Simulation summary

With transition-state theory on optB88-vdW//r2SCAN+rVV10, we obtain for the reaction SiH3(NiPr2) → SiH2(NiPr2)* + H* (SiH3(NiPr2) = (diisopropylamino)silane) at a full inhibitor layer of aniline (bound by aniline → C6H6N* + ½ H2; 2.0 per nm²) on pristine W(110) (1.48 nm² surface unit cell, gas-phase pressure of 10 Pa) (remark: not checked against measurements; assumes that the H is carried off; with estimated vibrations) a common logarithm of the net per-site reaction rate in s⁻¹ at 150 °C, competition from other reactions ignored of 4.3, a common logarithm of the net per-site reaction rate in s⁻¹ at 250 °C, competition from other reactions ignored of 4.3 and a common logarithm of the net per-site reaction rate in s⁻¹ at 350 °C, competition from other reactions ignored of 4.3. Calculations on the reaction O-H* + SiMe3(NMe2) → O-SiMe3* + HNMe2 (first ligand exchange) on α-quartz SiO2(10-10) with 7.6 vicinal silanols per nm² (1.31 nm² cell) with ωB97M-V//r2SCAN+rVV10 (remark: not checked against measurements) yield an adsorption energy before reaction (negative if bound) of -0.93 eV and an energy of reaction from isolated reactants to isolated products, at the best site identified of -0.90 eV. Calculations on the reaction Si-H + NH3 → Si-NH2 + H2 of one molecule with one Si-H bond in hydrogenated amorphous silicon carbide (SiC:H) with 42% H (modelled as Si40C44H60) (at one 1.5 Å bond picked for a low product, with the attacked Si bonded to 1 H and 3 C, and the leaving H to 1 Si) with PBE0-D3(BJ) on r2SCAN+rVV10 geometries (remark: barely checked against measurements; the glass is a bond-switching model; other bonds change too; probably about 0.2 eV too low, to judge by coupled cluster on molecules) yield a barrier height ΔE‡ relative to the infinitely separated molecule and glass of 1.66 eV. Calculations on a surface Ir atom (bonded to 9 Ir, and to O of the adsorbate; 1.2 Å below the adsorbate-free surface's top heavy atom) beside reacted HCHO (split into CHO (on Ir and O) and H (on Ir)) on Ir(111), with a quarter layer of O in fcc hollows (2×2) (coverage 0.98 per nm²) with PBEsol ΔSCF on r2SCAN+rVV10 geometries (remark: other products may be lower) yield an EB(Ir 4f7/2) (EF = 0, calibrated to one experimental line) of 60.62 eV and an Ir 4f7/2 CLS relative to the substrate component of -0.19 eV. Calculations on Al(N(CH₃)₂)* → Al* + N(CH₃)₂* on the Mo(321) surface with r2SCAN+rVV10//rev-vdW-DF2 (remark: the same calculation in rev-vdW-DF2 missed its lab check) yield an intrinsic activation energy of the surface step, from the adsorbed reactant of 0.63 eV. Calculations on Y-substituted polar orthorhombic Hf₀.₅Zr₀.₅O₂ with Y on 6.25% of cation sites and 1.56% of the O sites vacant to compensate it (+1% biaxial strain relative to the polar phase's (111) plane, lowest-energy orientation for this phase, one Hf₁₅Zr₁₅Y₂O₆₃ SQS cell) with HSE06 on r2SCAN+rVV10 geometries (remark: not checked against measurements) yield a shift of the highest occupied level from its position in the polar Pca2_1 film, using anion alignment of 0.00 eV and a CBM relative to the polar Pca21 film's CBM, anion-aligned of 0.00 eV. With LAK on r2SCAN geometries, we obtain for an O atom (bonded to 1 In, 1 Ga and 1 Zn; 2.54 Å from the defect) at interstitial H (charge -1; as H on metal; nearest metals Ga at 1.6 Å, Zn at 1.7 Å, Ga at 2.5 Å, Ga at 3.0 Å and In at 3.0 Å) in amorphous 2:3:1 indium-gallium-zinc oxide (remark: such values missed their lab check; a learned potential made the glass; usually not the lowest form at this charge; includes a lasting rearrangement of the glass) a ¹⁷O quadrupolar coupling constant C_Q of 4.55 MHz. With RPBE//rev-vdW-DF2, we obtain for SiI₃OCH(CH₃)₂ adsorbed on the Si-terminated C54 TiSi₂(111) surface (remark: the same calculation in rev-vdW-DF2 missed its lab check) an adsorption energy (negative values indicate binding) of 0.42 eV and a formation energy with respect to gaseous CH₄, H₂O, SiH₄, HI and H₂ of 0.59 eV. Calculations on H at an interstitial site in amorphous In-Zn oxide (In:Zn = 2:1 at. ratio) (averaged over sites) with hybrid DFT (HSE06) (remark: a learned potential made the glass; not checked against measurements; in r2SCAN it would probably ionise first at some sites; a larger cell would probably lower r2SCAN's barrier at some sites) yield a lowest Em for one H jump from metal to metal, charge -1 of 0.98 eV. With hybrid DFT (HSE06), we obtain for interstitial As in ceria (CeO2) [Fm-3m] (remark: a lower state may be missing; this method missed its lab check on levels) a luminescence band width at 300 K for capture of a hole by the defect with charge +2 of 0.61 eV. With rev-vdW-DF2, we obtain for the reaction Al(C2H5)3* + ScI3* → Al(C2H5)3I* + ScI2* on Al/Sc-terminated Al3Sc(111) a breaking Sc-I bond distance at the TS of 5.21 angstrom, an Al-I separation at the saddle point for the nascent bond of 3.53 angstrom, a magnitude of the TS imaginary frequency with the slab atoms held fixed of 24 cm-1, a Bader charge on the adsorbate in the transition state (net) of -0.73 e and a zero-point energy correction to the forward activation energy of 0.01 eV. Calculations on the reaction Ru(EtCp)2 → C14H17Ru* + H* (by C-H scission; Ru(EtCp)2 = bis(ethylcyclopentadienyl)ruthenium) at a full inhibitor layer of diethyl disulfide (bound by Et2S2 → 2 C2H5S*; 2.5 per nm²), less one molecule per cell, on pristine Ru(0001) (1.57 nm² surface unit cell, gas-phase pressure of 10 Pa) with transition-state theory on rev-vdW-DF2//r2SCAN+rVV10 (remark: not checked against measurements; assumes that the H is carried off; with estimated vibrations) yield a common logarithm of the net per-site reaction rate in s⁻¹ at 150 °C, competition from other reactions ignored of 4.2, a common logarithm of the net per-site reaction rate in s⁻¹ at 250 °C, competition from other reactions ignored of 4.1 and a common logarithm of the net per-site reaction rate in s⁻¹ at 350 °C, competition from other reactions ignored of 3.9. With RPBE//rev-vdW-DF2, we obtain for the Co(acetylacetonate)2 adsorbate on the Co(0001) slab (acac: acetylacetonate) (remark: the same calculation in rev-vdW-DF2 missed its lab check) an adsorption energy (negative values indicate binding) of 1.26 eV and a formation energy w.r.t. Co(s) + CH₄(g) + H₂O(g) + H₂(g) of 14.31 eV. Calculations on O at N's lattice site in an m-HfO₂(001) stack between TiN(111) electrodes (0.8 Å from the electrode's outermost atomic layer at interface 1, bonded to 6 Ti, 6.3×10¹³ cm⁻²) with hybrid DFT (HSE06) (remark: one site in one model; the defect moves or rebonds away from this site; far spins add noise; not checked against measurements) yield a formation energy at the Fermi energy of the electrode, using O₂ and N₂ molecules as chemical potential references of -1.47 eV. Calculations on the gas-phase dissociative electron attachment e⁻ + GaHMe2 → GaMe2 + H⁻ with CCSD(T)//ωB97X-D3(BJ) (remark: not checked against measurements) yield a 0 K thermochemical threshold energy of 2.74 eV. With binary-encounter-Bethe (BEB) theory on Hartree-Fock orbitals with an ωB97M-V threshold, we obtain for gaseous MgH(OEt) (name: ethoxohydridomagnesium) (remark: not checked against measurements) a σ_ion (total, electron impact, 70 eV) of 11.0 Å², a σ_ion (total, electron impact, 100 eV) of 10.6 Å², a σ_ion (total, electron impact, 200 eV) of 8.30 Å², a σ_ion (total, electron impact, 500 eV) of 4.82 Å² and a σ_ion (total, electron impact, 1000 eV) of 2.91 Å².